First-principles data

PBEsol run on trigonal Ga3AlN3P (space group P3m1, No. 156) finished: volume = 13 Å^3/atom
MACE-MPA-0 (machine-learned potential) run on tetragonal MgNiO2 (space group I41/amd, No. 141), -1% (001) biaxial strain (remark: not the ground state) finished: volume = 9 Å^3/atom